DFT results

compound; space group; system; functional; result
rock-salt YAs; Fm-3m; neutral H interstitial, 32-atom cell; GGA-PBEsol; DOS near E_F (about ±0.4 eV) 0.141 states/eV per atom
ordered MoS0.5Se1.5; P3m1; -; rSCAN; "computed largest spacing between adjacent energy levels near the Fermi level 0.810 eV; computed gap between the highest occupied and lowest unoccupied levels 0.810 eV"